Simulation summary

With optB88-vdW//r2SCAN+rVV10, we obtain for methoxytrimethylsilane adsorbed on amorphous SiO2 with 4.1×10¹⁴ OH/cm² (supercell area of 1.45 nm²) (remark: not checked against measurements; one patch of a glass that a learned potential made; the slab has a lower form) an E_ads of the molecule (negative = bound) of -1.25 eV.
Calculations on an O atom (neighbours In at 2.06 Å (which has 4 O), In at 2.16 Å (5 O), Zn at 2.16 Å (4 O), In at 2.34 Å (6 O); 2.42 Å from the defect) at an O vacancy (charge +2; the missing O was bonded to 2 In and 2 Zn; nearest metals Zn at 1.9 Å, Zn at 2.3 Å, In at 2.3 Å, In at 3.0 Å and Zn at 3.3 Å) in amorphous InGaZnO4 of low density (4.75 g/cm³) with r²SCAN (remark: not checked against measurements; a learned potential made the glass; the structure isn't a minimum in HSE06; includes a lasting rearrangement of the glass; without the cell's charged background, about 0.2 eV higher per unit of positive charge; with the core hole its sign may differ) yield an O 1s binding energy shift in the initial-state approximation, relative to the O mean in the pristine film of 0.41 eV and an O 1s binding energy shift without final-state effects, relative to the same atom in the absence of the defect of 0.81 eV.
Calculations on the point defect F_O in m-HfO2 (charge +1, on the O site with 3 Hf at 2.04 to 2.14 Å, atom: Hf with 6 O at 2.04 to 2.22 Å and 1 F at 2.18 Å, 2.2 Å from the defect) with PBEsol ΔSCF on r2SCAN geometries (remark: such values missed their lab check, which had only other elements; the frozen core may make Hf's shifts 10 to 20% too large) yield a binding-energy shift of the Hf 4f photoemission peak from its position in the defect-free material of 0.52 eV.
With r2SCAN+rVV10, we obtain for the reaction [C4H7O2]* + HfCl4 → Cl* + [C4H7O2]HfCl3* at a full inhibitor layer of butanoic acid (bound by nPrCOOH → C4H7O2* + ½ H2; 6.3 per nm²), less one molecule per cell, on clean Ru(0001) (supercell area of 1.57 nm²) (remark: not checked against measurements; from a constrained structure, not a true saddle; the top may be a constrained point on the way into the layer) a transition-state energy relative to the separated reactants of 1.12 eV.